| Crystal | Case | Method | Remark | Energy difference from the wurtzite phase, E − E<sub>wurtzite</sub> [meV per formula unit] |
|---|---|---|---|---|
| rocksalt-structured GaN with substitutional Lu at a cation fraction of 25% | unstressed, disorder represented by a single Ga<sub>36</sub>Lu<sub>12</sub>N<sub>48</sub> quasirandom cell | LDA | the same calculation in r2SCAN+rVV10 missed its lab check | 498.0 |
| layered hexagonal (held flat) Al0.75Sc0.25N with In on 16.7% of the cation sites | stress-free, one quasi-random Al28Sc12In8N48 cell | LDA | not checked against measurements | 137.3 |
| cubic zinc-blende AlN with Hf substituted on 12.5% of the cation sites and 4.17% of the cation sites left vacant for charge compensation | unstressed, disorder represented by a single Al<sub>40</sub>Hf<sub>6</sub>N<sub>48</sub> quasirandom cell | HSE06 on r2SCAN+rVV10 geometries | not checked against measurements | 95.4 |
| zinc blende Ga0.75Sc0.25N with B on 2.08% of the cation sites | stress-free, one quasi-random Ga35Sc12BN48 cell | r2SCAN+rVV10 | not checked against measurements | 48.7 |